First-principles data

Compound & Case & Theory & Remark & (+2/+1) charge transition level above the a-InGaZn$_{4}$O$_{7}$ VBM [eV] & (+1/0) charge transition level above the a-InGaZn$_{4}$O$_{7}$ VBM [eV] \\
\hline
W on Zn's site near the interface of amorphous Al2O3 on amorphous InGaZn4O7 & 0.0 Å into the amorphous Al2O3 from interface 1 & TASK & one site in one model; one charge is only metastable; the same calculation in HSE06 missed its lab check & 2.64 & 2.64 \\